First-principles data

acetylacetone (enol) adsorbed on hydroxylated MgO(111), with 13.1 bridging OH per nm², coverage 1.09 per nm², reacted: split into C5H7O2 (unbound) and H (on O), 1 O-H bond opened | ωB97M-V//r2SCAN+rVV10 (remark: not checked against measurements; other products may be lower) | reactive adsorption energy from the gas (negative if exothermic) -0.69 eV